Computed values

compound & space group & theory & result \\
\hline
β-SrCN2 & R-3m & DFT-r2SCAN & mean Bader charge (Sr) 1.63 e; mean Bader charge (C) 1.70 e; mean Bader charge (N) -1.67 e \\
GaPtSr$_2$N & P2$_1$/m, #11 & DFT-r2SCAN & mean Bader charge (Sr) 1.42 e; mean Bader charge (Pt) -1.62 e; mean Bader charge (Ga) 0.56 e; mean Bader charge (N) -1.78 e \\